{"compound": "amorphous HfO2 with 6.7 OH per nm²", "system": "HfCl4 adsorbed on a full inhibitor layer of acetylacetone (enol) (bound by Hacac + OH* → C5H7O2* + H2O; 3.3 per nm²), 1.19 nm² cell", "method": "r2SCAN+rVV10", "remark": "not checked against measurements; one patch of a glass that a learned potential made; the adsorbed precursor has a lower state, perhaps behind a barrier", "adsorption energy of the intact molecule, negative when bound [eV]": -0.60}
{"compound": "gas-phase reaction Mg(iBu)2 → MgH(iBu) + Me2C=CH2", "method": "CCSD(T)//PBE0-D3(BJ)", "remark": "not checked against measurements", "298 K reaction enthalpy [kJ mol⁻¹]": 87.4}
{"compound": "van der Waals stack of two identically oriented H-MoTe2 monolayers arranged as AbA BcB", "system": "strain: -4% biaxial, stacking order: bottom → top, anions: uppercase", "method": "r2SCAN+rVV10", "remark": "not checked against measurements", "bottom-to-top interlayer electron transfer Δn [×10¹² cm⁻²]": 0.85}
{"compound": "gas-phase PCl2 fragmenting into PCl and atomic chlorine", "method": "ωB97M-V//ωB97X-D3(BJ)", "remark": "not checked against measurements", "0 K bond dissociation energy [eV]": 3.40}
{"compound": "Al at the Σ9 (221)[1-10] symmetric tilt grain boundary in fcc Rh", "system": "on Rh sites, solute coverage 4.62 atoms/nm²", "method": "r2SCAN + Landauer transport", "remark": "this method missed its lab check on pure metals' clean boundaries; may not be converged", "increase in resistance-area product over the clean boundary [fΩ m²]": 0.272, "resistance-area product [fΩ m²]": 0.677, "mean electron reflection probability [%]": 60.4, "Landauer conductance divided by cross-sectional area [×10¹⁵ S/m²]": 0.8929}
{"compound": "hydroxyl-covered (0001) face of alpha-Al2O3 with 15.3 bridged OH groups/nm²", "system": "band of the O-H stretch of OH bonded to two Al (the lower in wavenumber of 2 such; one mode per cell) at the reacting site before the step O-H* + O-HfCl3* → (O)2HfCl2* + HCl (earlier: HfCl4 binds at O-H and loses Cl as HCl), simulation cell of 1.4 nm²", "method": "PBEsol", "remark": "such values missed their lab check in r2SCAN+rVV10", "ω_harm [cm^-1]": 3660}
{"compound": "gaseous Al(iBu)3⁻", "system": "doublet, anion of: triisobutylaluminium (TIBA)", "method": "ωB97X-D3(BJ)", "remark": "the ion is at best metastable", "distance between the central Al atom and a coordinating C atom [Å]": 2.033, "smallest C–Al–C bond angle [degrees]": 106, "widest angle at aluminum between two Al–C bonds [degrees]": 112}
{"compound": "beryllium- and titanium-codoped wurtzite GaN, with 12.5% and 12.5% of cation sites occupied, respectively", "system": "zero stress, one Ga36Be6Ti6N48 special quasirandom structure (SQS)", "method": "r2SCAN+rVV10", "remark": "not checked against measurements", "kt^2 [%]": 2.8}
{"compound": "the gas-phase dissociation WOF4(NHMe2)⁻ → WOF4⁻ + HNMe2", "method": "ωB97M-V//ωB97X-D3(BJ)", "remark": "not checked against measurements", "energy change on dissociation at 0 K [eV]": 0.63}
{"compound": "initially bare Cu(111), after adding 9.1 Cl per nm²", "system": "one impact of a neutral 25 eV Ar atom, incident along the normal, aimed at a point 0.1 Å from the middle of the widest gap between the top atoms, on a line that passes 0.09 Å from Cu 0.5 Å below the top and 1.39 Å from Cu 2.5 Å below the top, slab at 0 K, at the moment of the greatest force on the projectile", "method": "PBEsol on r2SCAN geometries", "remark": "not checked against measurements; one trajectory, not a mean", "relative potential energy (reference: substrate at rest, projectile far from the surface) [eV]": 15.81}
{"compound": "lithium- and boron-codoped wurtzite ZnO, with 8.33% and 8.33% of cation sites occupied, respectively", "system": "zero external stress, random alloy modelled by one Zn40Li4B4O48 SQS, no domain walls", "method": "PBEsol", "remark": "not checked against measurements", "e33 [C/m2]": 1.34, "e31 [C/m2]": -0.39, "e15 [C/m2]": -0.41, "e31,eff of a substrate-clamped thin film [C/m2]": -0.99}
{"compound": "Si0.75Ge0.25(110)/SiO2 interface with Si0.75Ge0.25 pseudomorphically strained to Si", "system": "Si dangling bond (backed by three Si, a centre of the Pb family) with added H near the interface, distance from interface 1 into the Si0.75Ge0.25: 1.0 Å", "method": "r2SCAN", "remark": "one site in one model; shallow levels aren't counted; a lower structure may be missing", "equilibrium defect charge state across the full band gap of Si0.75Ge0.25 [e]": 0.00}
{"compound": "cubic BP", "system": "C substituting for P, defects of charge -1 at 1 × 10²⁰ cm⁻³, no scattering by free electrons or holes", "method": "r2SCAN + T-matrix and Boltzmann transport", "remark": "this method missed its lab check on dopants that give free carriers", "average inverse relaxation time for phonon-defect scattering at 1.5 THz (mass term only) [ns⁻¹]": 0.013, "average inverse relaxation time for phonon-defect scattering at 2 THz (mass term only) [ns⁻¹]": 0.040, "average inverse relaxation time for phonon-defect scattering at 3 THz (mass term only) [ns⁻¹]": 0.20, "average inverse relaxation time for phonon-defect scattering at 4 THz (mass term only) [ns⁻¹]": 0.64, "average inverse relaxation time for phonon-defect scattering at 6 THz (mass term only) [ns⁻¹]": 3.6, "average inverse relaxation time for phonon-defect scattering at 8 THz (mass term only) [ns⁻¹]": 16}
{"compound": "InGaZnO4", "space_group": "#10", "system": "complex of Sn substituting for Ga and interstitial H, ordered cation arrangement, net magnetization 1 μB (q = +1), 0 μB (q = 0), local-minimum rather than ground-state structure for q = 0", "method": "DD-r2SCAN", "remark": "one charge is never the lowest (negative U); the pair isn't bound at some charges; from an extrapolated curve; such values missed their lab check", "Franck–Condon energy EFC in final charge state 0, from the ground-state geometry of initial charge state +1 [eV]": 1.26}
{"compound": "zincblende AlP", "system": "Be substituting for Al, Δμi = 0 for all elements, relative to the elemental phases", "method": "rev-vdW-DF2 with HSE06 band edges", "remark": "not checked against measurements", "defect formation enthalpy with the Fermi energy at midgap [eV]": 1.05, "energetically most favorable charge state, Fermi level halfway between VBM and CBM [e]": -1}
{"compound": "tetragonal perovskite PbTiO3", "system": "Mo substituting for Ti", "method": "r2SCAN with HSE06 band edges", "ZPL position for hole capture by a center of charge +1 [eV]": 1.71, "relaxation energy E_rel (hole capture, initial charge +1) [eV]": 0.79, "average vibrational quantum for hole capture by a center of charge +1 [meV]": 80, "lower-bound estimate of the Huang–Rhys parameter S for hole trapping in charge state +1": 9.8, "classical activation barrier to radiationless hole capture at a centre of charge +1 [eV]": 0.27, "PL FWHM (300 K, hole capture, initial charge +1) [eV]": 0.62}
{"compound": "TiN(111) terminated by a full O overlayer where the next N plane would sit, with one H per three O", "system": "reaction O-H* + MoO2Cl2 → O-MoOCl2(OH)*, supercell area of 0.93 nm²", "method": "rev-vdW-DF2//r2SCAN+rVV10", "remark": "r2SCAN+rVV10 missed its lab check on barriers; crowded by its periodic images; the adsorbed molecule is an ion", "activation barrier from the adsorbed state [eV]": 0.05}
{"compound": "perovskite SrTiO3 with 4 La for Sr and 4 Al for Ti in 8 formula units", "system": "one quasi-random cell, stress-free, space group Cc, pseudocubic axes a ≤ b ≤ c", "method": "PBEsol on r2SCAN+rVV10 geometries", "remark": "not checked against measurements", "average BEC of Sr along a [e]": 2.66, "mean Born effective charge Z*bb of Sr [e]": 2.67, "⟨Z*cc⟩ of Sr [e]": 2.67, "average BEC of La along a [e]": 4.16, "mean Born effective charge Z*bb of La [e]": 4.31, "⟨Z*cc⟩ of La [e]": 4.31}
{"compound": "the gas-phase dissociative ionization e⁻ + MgH(OiPr) → Mg(OiPr) + H⁺ + 2 e⁻", "method": "CCSD(T)//ωB97X-D3(BJ)", "remark": "not checked against measurements", "0 K thermochemical threshold energy [eV]": 16.56}
{"compound": "polar o-ZrO2 with 6.25% of the cations replaced by Si", "system": "(111) layer under equibiaxial strain of 0%, one Zr30Si2O64 special quasi-random cell, domain-wall-free switching with interchange of spacer and polar sublayers", "method": "LDA", "remark": "the same calculation in r2SCAN+rVV10 missed its lab check; real films switch at far lower fields", "intrinsic coercive field from max. dE/dP along the path, forward switching [MV/cm]": 9.2, "intrinsic Ec from the steepest slope of the path (backward) [MV/cm]": 7.1}
{"compound": "hydrogen-covered (100) face of Si0.5Ge0.5 (2×1 phase, one H bound to each dimer atom)", "system": "band of the Hf-Si stretch of Si bonded to three Ge and Hf (mixed with the motion of the slab's own bonds; Hf-Cl stretch of Cl bonded to Hf; one mode per cell) at the reacting site after the step Si-H* + HfCl4 → Si-HfCl3* + HCl, simulation cell of 1.2 nm²", "method": "rev-vdW-DF2", "remark": "one random arrangement of the alloy; the product may have lower forms", "mean length of the bonds involved in the stretch [Å]": 2.642}
{"compound": "SiH2N(CH3)2 adspecies on the Si termination of tetragonal WSi2(112)", "method": "rev-vdW-DF2", "remark": "this method missed its lab check", "formation energy ΔEf with respect to gaseous CH4, NH3, SiH4 and H2 [eV]": -0.20}
{"compound": "rock salt AlN with Mg on 16.7% of the cation sites and Ti on 16.7% of the cation sites", "system": "stress-free, one quasi-random Al32Mg8Ti8N48 cell", "method": "r2SCAN+rVV10", "remark": "this method missed its lab check", "ΔE vs. wurtzite (B4) [meV per formula unit]": 94.1}
{"compound": "N on O's site in amorphous Ga-Zn oxide (Ga:Zn = 1:5)", "system": "at an O site originally bonded to Zn at 1.89 Å, Zn at 1.94 Å, Zn at 1.96 Å, Zn at 2.19 Å", "method": "HSE06 (relaxed in HSE06)", "remark": "a learned potential made the glass; not checked against measurements, and a related check on crystals missed; one site in one model", "incorporation energy of ½N2 into the O vacancy (initial charge 0, final charge -1, Fermi energy at the CBM, negative if exothermic) [eV]": 0.67, "incorporation energy of ½N2 into the O vacancy (initial charge +2, final charge -1, Fermi energy at the CBM, negative if exothermic) [eV]": -0.14}
{"compound": "amorphous Si3N4 with 4.3 NH2 and 4.3 NH per nm²", "system": "reaction [C2H3O2]* + HfCpCl3 → Cl* + [C2H3O2]Hf(C5H5)Cl2 (HfCpCl3 = trichloro(cyclopentadienyl)hafnium) at a full inhibitor layer of acetic acid (bound by AcOH + NH2* → C2H3O2* + NH3; 4.3 per nm²), 1.16 nm² cell", "method": "ωB97M-V//r2SCAN+rVV10", "remark": "not checked against measurements; from a constrained structure, not a true saddle; its edge-sharing tetrahedra may be unusually reactive; one patch of a glass that a learned potential made; the slab has a lower form; the true top may be higher", "transition-state level, with the zero of energy at the separated reactants [eV]": 0.21, "activation barrier from the adsorbed state [eV]": 1.48}
{"compound": "loss of Br⁻ from gaseous OsBr3⁻ to give OsBr2", "method": "ωB97M-V//ωB97X-D3(BJ)", "remark": "not checked against measurements", "energy change on dissociation at 0 K [eV]": 2.34}
{"compound": "CH2CHCHCH* → CHCHCHCH* + H* on the Al-terminated θ-CuAl2(001) surface", "method": "r2SCAN+rVV10//rev-vdW-DF2", "remark": "the same calculation in rev-vdW-DF2 missed its lab check", "forward barrier Ea,fwd, referenced to the adsorbed reactant [eV]": 1.37}
{"compound": "w-Al0.67Sc0.33N(0001) capacitor (Pt(111) electrodes, shorted, V = 0)", "system": "thickness 16 cation planes, cation-ordered alloy (zigzag chains of the less abundant cation), fcc-Pt strained in plane to the ferroelectric, atomically sharp interfaces, monodomain", "method": "LDA on r2SCAN+rVV10 geometries", "remark": "the same calculation in HSE06 missed its lab check", "electron Schottky barrier height with polarization pointing away from the interface [eV]": 1.51, "electron injection barrier at the electrode to which the polarization points [eV]": 1.80, "depth of the valence-band maximum below the electrode Fermi level (P away from the interface) [eV]": 1.26, "p-type Schottky barrier with polarisation pointing towards the interface [eV]": 0.98}
{"compound": "Zr in place of Ti at the 180° domain wall on (100) in tetragonal PbTiO3", "system": "with a and b clamped to SrTiO3, charge 0, defect at (0.5, 0.5, 0.5) of the non-polar parent's cell, one defect per 65 Å² of wall, wall moving held flat", "method": "r2SCAN+rVV10", "remark": "not checked against measurements", "energy barrier for the domain wall to step through the defect in the easier direction [eV]": 0.224, "migration barrier for the domain-wall step through the defect, harder direction [eV]": 0.224, "overall DW propagation barrier across the defect site (easier direction) [eV]": 0.392, "ΔE_barrier for the DW to pass the defect, overall, harder direction [eV]": 0.392, "energy barrier for moving the defect-free domain wall over the same wall area [eV]": 0.317}
{"compound": "solid C14H42Si7 (SMILES C[Si](C)(C)[Si]1([Si](C)(C)C)[Si](C)(C)[Si](C)(C)[Si](C)(C)[Si]1(C)C)", "system": "C2 molecular crystal, primitive cell of 2 formula units", "method": "r2SCAN+rVV10//rev-vdW-DF2", "remark": "the same calculation in rev-vdW-DF2 missed its lab check on differences between like compounds", "sublimation energy at 0 K without ZPE [kJ mol⁻¹]": 118.4, "heat of sublimation at 298 K (approximated as static energy − 2RT) [kJ mol⁻¹]": 113.4}
{"compound": "gas-phase ion-pair formation e⁻ + Ru(allyl)2(CO)2 → Ru(allyl)(CO)2⁻ + allyl⁺ + e⁻", "method": "PBE0-D3(BJ)//ωB97X-D3(BJ)", "remark": "not checked against measurements", "0 K thermochemical threshold energy [eV]": 8.80}
{"compound": "reaction Ta(N(CH3)2)(NH3)* → Ta(HN(CH3)2)(NH2)* on N-terminated ε-TaN(10-11)", "method": "RPBE//rev-vdW-DF2", "remark": "this method puts whole depositions too far uphill", "ΔrE for separately adsorbed species [eV]": -0.22}